Simulation summary

## sapphire (Al<sub>2</sub>O<sub>3</sub>), molybdenum at an interstitial site, charge +2, spin 1, about S6 symmetry, nucleus: Al with 6 O at 1.82 to 2.00 Å, 3.71 Å from the atom with the most spin, mean of 6 alike
HSE results
remark: the isotropic part lacks core polarization
²⁷Al isotropic hyperfine coupling constant: 3.44 MHz
axial part b of the aluminum-27 hyperfine interaction (A∥ = A<sub>iso</sub> + 2b): 0.57 MHz

## AsGa, hydrogen at an interstitial site adjacent to an oxygen dopant on an arsenic site, overall spin moment 1 μB when the defect charge is +1, 0 μB when it is 0, metastable arrangement when it is 0
r²SCAN results
remark: one charge is never the lowest (negative U); it has rearranged away from the named sites; one vibration describes it poorly; from an extrapolated curve; such barriers missed their lab check, and real ones can be far lower
activation barrier for capture of an electron at charge +1, Marcus model: 0.00 eV
classical hole capture barrier at charge 0 from the configuration coordinate diagram: 0.14 eV
hole capture barrier from Marcus theory (initial charge state 0): 0.05 eV

## indium zinc oxide (amorphous, 1 In per 3 Zn), O atom (bonded to 2 In and 2 Zn; 3.50 Å from the defect) at an O vacancy holding two H (charge 0; as two H on metals; the missing O was bonded to 4 Zn; nearest metals Zn at 1.7 Å, Zn at 2.0 Å, Zn at 2.5 Å, Zn at 3.1 Å and Zn at 3.4 Å)
r²SCAN results
remark: such values missed their lab check; a learned potential made the glass; includes a lasting rearrangement of the glass; the sign means little, as η is near 1
C_Q (e²qQ/h) of ¹⁷O: 1.05 MHz
EFG asymmetry parameter η: 0.95

## GaN, iron dopant on a gallium site adjacent to a beryllium dopant on a gallium site, charge -1, spin 5/2, about C1 symmetry, nucleus: Ga with 4 N at 1.93 to 1.96 Å, 3.22 Å from the atom with the most spin
PBEsol on HSE06 geometries results
remark: the isotropic part lacks core polarization
gallium-69 contact hyperfine constant: 11.3 MHz
axial hyperfine coupling constant b of ⁶⁹Ga (with A∥ = a + 2b): 1.13 MHz